Computed values

Formula, Symmetry, Case, Theory, Remark, Relative energy taking the P1 atomic ordering with 75% unlike-species pairs as zero [meV per atom]
Cs₄Se₂TeS₃, P1, "P1-type order, 25% pairs of dissimilar atoms", r²SCAN, doubtful: a label or description may not fit the structure that was computed, 0.004